According to PET-MAD-S 1.6 (machine-learned potential), CdFrI3(001) (C2/m) (6.1-Å-thick slab) has a specific surface energy of 0.07 J m⁻².
According to GGA-PBEsol, Ti substituting for Ga (Ti(Ga)) in Heusler Co2GaMn (site fraction 1/8) has a lattice parameter a of 5.646 Å, an average of the 8 shortest interatomic distances from the doping site of 2.427 Å and a lattice volume change on a per-atom basis of 0.724 %.
At the DD-r2SCANH level, As substituting for O (As(O)) (site 3 of 4) in Bi2O4Sr (C2/m) (site fraction 1/16) shows a calculated energy gap between occupied and unoccupied states of 1.741 eV, a net magnetic moment of the simulation cell (spin only) of 1 μ_B and a maximum site-projected spin moment of 0.375 μ_B.
At the GGA-PBEsol level, Br2Cl4MnTl2 (I4/mmm) shows a mass per unit volume of 5.518 g cm⁻³, a mean nearest-neighbour distance of 2.546 Å, a lattice parameter a of 6.837 Å, a lattice parameter c of 9.855 Å, an average Br nearest-neighbor distance of 2.429 Å and an average Cl nearest-neighbor distance of 2.244 Å.
At the GGA-PBEsol level, neutral antisite In on the As sublattice (In(As)) in AsGa2InN2 (P3m1) (24-atom supercell, referenced to the pure elements) shows a formation enthalpy of 1.30 eV.
At the GGA-PBEsol level, BaCu2Se2(001) (Pnma) (5.3-Å-thick slab) shows a mean nearest-neighbour distance of 2.529 Å, an extent of the slab's atomic coordinates along the surface normal of 3.186 Å and a separation of the closest pair of atoms of 2.408 Å.
At the GGA-PBEsol level, LaNiSb (P6_3/mmc) shows an electronic density of states near the Fermi level (within about 0.4 eV) of 0.591 states/eV per atom.
At the GGA-PBEsol level, a neutral Mn-on-Ta antisite in TaMnPt2 (P4/mmm) (32-atom cell) shows an electronic density of states near the Fermi level (within about 0.4 eV) of 0.529 states/eV per atom, a spin polarization near EF of -27.14 %, a net magnetic moment of the simulation cell (spin only) of 22.62 μ_B and a maximum site-projected spin moment of 3.911 μ_B.
At the GGA-PBEsol level, Fe5Pd7 (C2/m) shows a lowest optical phonon frequency at Γ (imaginary shown as negative) of 42.46 cm^-1.
At the r2SCAN+SOC level, Ag6CaY2(10-10) (P6/mmm) (14.0-Å-thick slab) (remark: doubtful: it includes the strain energy of another functional's geometry) shows a specific surface energy of 1.10 J m⁻².
At the GGA-PBEsol level, Bi2CaMn2(010) (P2_1/m) (8.1-Å-thick slab) (remark: not the ground state) shows a mean nearest-neighbour distance of 2.739 Å, an extent of the slab's atomic coordinates along the surface normal of 6.384 Å and a separation of the closest pair of atoms of 2.573 Å.
According to GW (G₀W₀@PBEsol), Br2HfI4Tl2 (C2/m) has a calculated smallest valence-to-conduction band gap at the same k-point of 3.524 eV.